Simulation summary

C$_{10}$H$_{16}$N$_2$O$_8$Pd (P1), at 1 GPa; DFT-HSE06; computed smallest direct gap: 4.384 eV
C$_8$H$_{12}$O$_4$ (P$\bar{1}$), at 4 GPa; TASK (remark: doubtful); hole mass (harmonic mean over directions): 2.070 m_e